First-principles data

Within HSE06+D3(BJ), hafnium tin sulfide (HfSn₃S₈) in No. 156 is found to have a computed smallest direct gap of 2.508 eV.
the Hf-Mn-Fe compound Hf₂Mn₃Fe in No. 166 was studied in r2SCAN, where its formation energy equals -0.1 eV per atom.
the Ti-Mn-Pd compound TiMnPd₆ in No. 123 was studied in PBEsol, where its elastic constant C44 equals 114.0 GPa, its Poisson's ratio (Hill average) equals 0.317, its longitudinal speed of sound in a polycrystal equals 5.294 km/s, its transverse speed of sound in a polycrystal equals 2.739 km/s and its elastic Debye temperature equals 375.3 K.
Mg2Al in P21/m was studied in r2SCAN, where its density equals 2.055 g/cm³, its mean distance to the nearest neighbour equals 2.885 Å, its lattice constant a equals 5.079 Å, its lattice constant b equals 3.084 Å, its lattice constant c equals 7.965 Å and its β of the conventional cell equals 101.7 °.